With r²SCAN, we obtain for HfPdGe (No. 186) a lattice constant a of 4.269 Å and a lattice constant c of 6.629 Å.
With r²SCAN, we obtain for the point defect Ru_Ir in ullmannite-type IrSbSe (on 1 of 8 sublattice sites) a lattice constant a of 6.227 Å, a mean dopant-site bond length (CN = 6) of 2.566 Å and a relative change in mean atomic volume of -0.141 %.
With GGA-PBEsol, we obtain for the point defect Fe_Mn (3-fold site) in Mn23C6 (No. 225) (on 1 of 23 sublattice sites) (remark: doubtful) a lattice constant a of 10.23 Å, a mean dopant-site bond length (CN = 3) of 2.025 Å and a relative change in mean atomic volume of -0.241 %.
With GGA-PBEsol, we obtain for MnFe2Co3 (No. 65) a lattice constant a of 2.752 Å, a cell parameter along the b axis of 3.995 Å, a lattice constant c of 11.89 Å, a density of 8.727 g/cm3, a ⟨d_NN⟩ of 2.411 Å and a smallest interatomic separation of 2.409 Å.
Calculations on the point defect Hf_Y (next to 3 Si and 3 Te) in Y8Si3PTe4 (No. 166) (on 1 of 16 sublattice sites) with GGA-PBEsol yield a lattice constant a of 8.246 Å, a lattice constant c of 20.85 Å, a mean dopant-site bond length (CN = 6) of 2.859 Å and a relative change in mean atomic volume of -1.435 %.
With r²SCAN, we obtain for Cs4ClI3 (No. 65) a lattice constant a of 10.77 Å, a cell parameter along the b axis of 15.20 Å and a lattice constant c of 5.370 Å.
With GGA-PBEsol, we obtain for VSn2 (P6422) a lattice constant a of 5.216 Å, a lattice constant c of 7.288 Å, a density of 8.366 g/cm3, a ⟨d_NN⟩ of 2.851 Å and a smallest interatomic separation of 2.851 Å.
With r²SCAN, we obtain for KAg3ZrSe4 (No. 215) a lattice constant a of 6.487 Å, a density of 4.682 g/cm3, a ⟨d_NN⟩ of 2.660 Å and an average distance from Se to its 5 nearest neighbors of 2.761 Å.